PBEsol+DMFT predicts that orthorhombic CrCo4Ga3 intermetallic (Pmmm) has a largest paramagnetic-state d-shell local moment at long times of 2.784 μB and a largest instantaneous d-electron local moment of 3.215 μB.
PBEsol+DMFT predicts that LaRuN2 (P3121) has a largest paramagnetic-state d-shell local moment at long times of 0.222 μB, a largest instantaneous d-electron local moment of 1.607 μB and a m*/m_band of 1.172.